First-principles data

Q: What does mBJ give for PbFCl-type BaFI?
A: The calculated smallest valence-to-conduction band gap at the same k-point is 4.898 eV.